Simulation summary

α-quartz SiO2 in P3221, N on O's site next to a vacancy of O, in its lowest form at each charge by HSE (remark: energies and stresses disagree on it; not checked against measurements) -> relaxation volume at charge -1, Fermi level at the top of the valence band -3.0 Å³, relaxation volume ΔV_rel of the -1 charge state, Fermi energy at the conduction band edge -19.9 Å³